DFT results

- PbO (space group P4/nmm): rev-vdW-DF2 (remark: doubtful) hole effective mass (harmonic mean over directions) 2.735 m_0
- tetragonal Zr3Pt4P4 (zirconium platinum phosphide) (space group I-42m): r2SCAN hole effective mass (harmonic mean over directions) 0.291 m_0, isotropic shear modulus μ (Hill approximation) 40.73 GPa, aggregate Young's modulus Y (VRH) 110.5 GPa, c11 166.3 GPa, c12 111.5 GPa